- Mg2FeF6 (P42/mnm): r²SCAN+U α_V/3 (r2SCAN+U, full QHA, 300 K) 9.1 10⁻⁶/K, r²SCAN+U fraction of the positive part of CTE(300 K) compensated by modes with γ_i < 0 12 %
- ilmenite-type manganese metastannate (R3̄): r²SCAN+U α_V/3 (r2SCAN+U, full QHA, 300 K) 7.5 10⁻⁶/K, r²SCAN+U fraction of the positive part of CTE(300 K) compensated by modes with γ_i < 0 0.00 %
- manganese aluminum oxide spinel (Fd3̄m): r²SCAN+U α_V/3 (r2SCAN+U, full QHA, 300 K) 5.8 10⁻⁶/K, r²SCAN+U fraction of the positive part of CTE(300 K) compensated by modes with γ_i < 0 4 % [experiment: linear thermal expansion coefficient 7.18 10⁻⁶/K (spinel)]
- Mg2MoO4 (Pbca): r²SCAN+U α_V/3 (r2SCAN+U, full QHA, 300 K) 5.6 10⁻⁶/K, r²SCAN+U fraction of the positive part of CTE(300 K) compensated by modes with γ_i < 0 4 %